{"formula": "NbAu3", "sg": "Pmmn", "xc": "r2SCAN", "formation energy per atom [eV atom⁻¹]": -0.08}